Calculated properties

We ran rSCAN on TaW (space group No. 146) (remark: doubtful: it includes the strain energy of another functional's geometry) and found that its ΔH_mix from the Pm3̄n end members Ta and W is 2.318 meV per atom.